Simulation summary

r²SCAN run on InSbF₆ in C2/m, +2.25% shear strain between [100] and [010] finished: shear stress = 0.139 GPa